Task: estimate the rev-vdW-DF2 result for ordered GaSe0.375S0.625 (space group Cm).
Answer: mass per unit volume 4.304 g/cm^3, average nearest-neighbor distance 2.377 Å, a 32.17 Å, lattice constant b 3.673 Å, c 6.353 Å and β angle of the conventional unit cell 101.0 degrees

Task: estimate the MS0 result for CdMg2Se3 (space group Cc).
Answer: me* 0.21 m₀

Q: What does PBEsol give for Ti4CrAlN2 (space group P-6m2)?
A: The formation energy from the elements is -1.0 eV/atom.

Task: estimate the r2SCAN result for a S atom occupying an O lattice site (site 4 of 4) in BaBr2H2O7 (space group C2/c) (on 1 of 14 sublattice sites).
Answer: computed widest band gap in the vicinity of the Fermi level 3.314 eV and computed E_LUMO − E_HOMO 3.314 eV

Task: estimate the r²SCAN+SOC result for the (1 0 1) surface plane of RhSn2 (space group I4/mcm) (10.6 Å thick).
Answer: density of states within about 0.2 eV of the Fermi energy 0.544 states/eV per atom

Task: estimate the HSE06 result for a neutral P-site vacancy (next to 3 B) in B4InP5 (space group Cm) (30-atom supercell, elemental reference states) (remark: doubtful: it includes the strain energy of another functional's geometry).
Answer: formation energy 2.1 eV

Task: estimate the MS-B86bl result for the (11-20) surface plane of ordered In0.25Al0.75As0.5Sb0.5 (space group P3m1) (6.4 Å thick).
Answer: E_vac − E_VBM 5.0 eV

Q: What does r2SCAN give for the (1 0 0) surface plane of Co3W (space group Pmmn) (4.0 Å thick)?
A: The average nearest-neighbor distance is 2.405 Å, the geometric slab thickness excluding atomic radii is 2.090 Å and the minimum distance between any two atoms is 2.403 Å.

Task: estimate the HSE06 result for In6N2P3Sb (space group Pm).
Answer: density of states within about 0.4 eV of the Fermi energy 0.064 states/eV per atom

Q: What does PBEsol give for a neutral Hg-site vacancy in ordered Cd0.5Hg0.25Zn0.25Te (space group Pm) (32-atom supercell, elemental reference states)?
A: The formation energy is 1.7 eV.

Task: estimate the r2SCAN result for neutral Ni on the Al site (14-fold site) in Al8MgNi4 (space group C2/m) (26 atoms/cell).
Answer: average outward breathing displacement of the defect's nearest neighbours -0.048 Å and maximum atomic displacement in the host lattice 0.294 Å

Q: What does HSE06 give for Cs2Fe2TeI7 (space group P1) (close pair) (remark: not the ground state)?
A: The computed widest band gap in the vicinity of the Fermi level is 1.459 eV, the computed E_LUMO − E_HOMO is 1.459 eV, the total spin moment per cell is 20 Bohr magnetons and the largest on-site spin moment is 3.899 Bohr magnetons.